Simulation summary

Q: What does DFT (r2SCAN) give for Ta2N3 (Cm, #8) (spin-paired calculation)?
A: The ΔHf is -1.21 eV per atom.

Q: What does r2SCAN+rVV10 give for Zn2ZrS4 (Cm)?
A: The ΔHf is -1.31 eV per atom.

Q: What does DFT (r2SCAN) give for Sc3MnC4 (Immm, #71)?
A: The ΔHf is -0.55 eV per atom.

Q: What does r2SCAN+rVV10 give for Sb3Te5 (Cm, #8)?
A: The ΔHf is -0.11 eV per atom.

Task: estimate the r2SCAN+rVV10 result for HfO(C2O4) (Pnma, #62).
Answer: ΔHf -2.14 eV per atom

Q: What does DFT (r2SCAN) give for Ti2Mn3Al (Cmcm)?
A: The ΔHf is -0.21 eV per atom.

Task: estimate the DFT (r2SCAN) result for AlRuO4 (P2/c, #13).
Answer: ΔHf -1.96 eV per atom

Q: What does r2SCAN+U give for KTP-type NaV(PO4)F?
A: The ΔHf is -2.69 eV per atom.

Task: estimate the r2SCAN+rVV10 result for ZnCr2ZrSe6 (Cm, #8).
Answer: ΔHf -1.04 eV per atom

Task: estimate the DFT (r2SCAN) result for ZrMnSi2 (Immm, #71).
Answer: ΔHf -0.65 eV per atom

Q: What does r2SCAN+rVV10 give for Y6CN2 (C2/m, #12)?
A: The ΔHf is -1.01 eV per atom.

Task: estimate the DFT (r2SCAN) result for Ga5Ge2 (Cmmm, #65).
Answer: ΔHf 0.18 eV per atom